Calculated properties

* Cu₅CoPd₃Pt (No. 25): PBEsol density of states within about 0.2 eV of the Fermi level 0.874 states/eV per atom, spin polarisation near the Fermi level -42.36 %, largest spin moment on one atom 1.802 μB